{"formula": "Ta2Al3", "sg": "Cmcm, no. 63", "case": "at 10 GPa", "xc": "r2SCAN meta-GGA", "longest distance from Ta to its first shell of neighbours [Å]": 3.017, "change in volume [%]": -5.514}
{"formula": "ordered Hf0.75Ti0.25TaSi", "sg": "Amm2, no. 38", "case": "-2% (001) biaxial strain", "xc": "r2SCAN meta-GGA", "longest distance from Ta to its first shell of neighbours [Å]": 3.373, "strain normal to the (001) plane [%]": 1.175}
{"formula": "Ta2O5 (ditantalum pentoxide)", "sg": "Pmmn, no. 59", "case": "under uniaxial strain of +0.5% in the [100] direction", "xc": "DFT (PBEsol)", "longest distance from Ta to its first shell of neighbours [Å]": 2.190, "mean transverse strain [%]": -0.143}
{"formula": "TaMoAsP", "sg": "Imm2, no. 44", "xc": "r2SCAN meta-GGA", "longest distance from Ta to its first shell of neighbours [Å]": 2.623}
{"formula": "Ti2TaAl3", "sg": "Cmmm, no. 65", "case": "under uniaxial strain of -3.6% in the [100] direction", "xc": "r2SCAN meta-GGA", "longest distance from Ta to its first shell of neighbours [Å]": 2.895, "mean transverse strain [%]": 1.442}
{"formula": "SrTaNO2", "sg": "Pmc21", "case": "-2% uniaxial strain along [010]", "xc": "HSE06 hybrid DFT", "longest distance from Ta to its first shell of neighbours [Å]": 2.206, "mean transverse strain [%]": 0.467}
{"formula": "BaTa2Se2S4", "sg": "Cm, no. 8", "case": "at 1 GPa", "xc": "HSE06 hybrid DFT", "longest distance from Ta to its first shell of neighbours [Å]": 2.827, "change in volume [%]": -2.283}
{"formula": "HfTa2Pt2S10", "sg": "C2/m", "case": "at 1.5 GPa", "xc": "r²SCAN+D3(BJ)", "longest distance from Ta to its first shell of neighbours [Å]": 2.520, "change in volume [%]": -3.655}
{"formula": "TaW2S6", "sg": "Cm, no. 8", "case": "under uniaxial strain of -0.8% in the [010] direction", "xc": "r²SCAN+D3(BJ)", "longest distance from Ta to its first shell of neighbours [Å]": 2.468, "mean transverse strain [%]": 0.155}
{"formula": "ordered Ta0.2Nb0.8Ru", "sg": "P2/m, no. 10", "case": "under uniaxial strain of +2.4% in the [001] direction", "xc": "r2SCAN meta-GGA", "longest distance from Ta to its first shell of neighbours [Å]": 2.654, "mean transverse strain [%]": -0.793}
{"formula": "BaTa2S6", "sg": "C2/m", "case": "-1% biaxial strain in the (100) plane", "xc": "HSE06 hybrid DFT", "longest distance from Ta to its first shell of neighbours [Å]": 2.692, "strain normal to the (100) plane [%]": 0.673}
{"formula": "Ta4VPd", "sg": "Amm2, no. 38", "case": "under uniaxial strain of +1% in the [100] direction", "xc": "r2SCAN meta-GGA", "longest distance from Ta to its first shell of neighbours [Å]": 3.341, "mean transverse strain [%]": -0.375}